{"formula": "OsSb2 (osmium diantimonide)", "sg": "Pnnm, No. 58", "xc": "DFT (PBEsol)", "lowest zone-centre optic mode frequency (negative when imaginary) [1/cm]": 92.90, "average lattice thermal conductivity at 300 K [W m-1 K-1]": 24.89, "Tr(κL)/3 at 300 K with zero isotopic mass variance [W m-1 K-1]": 25.53}